Formula & Symmetry & Method & Density [g/cm³] & Energy above competing phases [meV/atom] & Cohesive energy [eV/atom] & States at Fermi level [per eV per atom] \\
\hline
AuNiMn$_{2}$Sb$_{2}$ & P$\bar{4}$m2 & r²SCAN & 8.65 & 7 & 3.57 & 0.18 \\